Simulation summary

formula, space group, system, functional, E_f [eV]
SrCd2PSb, P3m1, "neutral Sb-on-Cd antisite (4-fold site), 30-atom cell, from the pure elements", PBEsol, 1.77
PdSe2, Pbca, "neutral Se vacancy defect, 24-atom cell, Se-rich", rVV10, 1.12
cubic Laves phase MgZn2, -, "neutral interstitial H atom, 24-atom cell, Mg-rich", r²SCAN, 0.81
CdInAlO4, R3m, "neutral O vacancy defect (site 3 of 4), 28-atom cell, from the pure elements", MACE-MPA-0 (machine-learned potential), 5.26